Simulation summary

HfVP in P-62m
functional: HISS
magnetic moment: 0.49 μ_B/atom